Calculated properties

When monoclinic B₄N₃P in Cm (-1.5% (001) biaxial strain) is calculated with r2SCAN meta-GGA, the average electron effective mass is 0.43 m_0.
We ran DFT (PBEsol) on HfZr2TiO8 in Cmm2 (-4.5% biaxial strain in the (001) plane) and found that its mean atomic volume is 11 Å^3/atom.
When rhombohedral AlGa₄P₅ in R3m is calculated with DFT-LDA, the cell parameter a is 3.822 angstrom, the c is 46.81 angstrom, the D_calc is 3.876 g cm⁻³, the mean nearest-neighbour (NN) spacing is 2.338 angstrom, the smallest first-neighbour distance of gallium is 2.335 angstrom and the maximum distance from Ga to its first-shell neighbors is 2.342 angstrom.
When an atomically thin sheet of In₄S₃Te₃ is calculated with DFT (PBEsol), the E_vac − EF is 5.3 eV.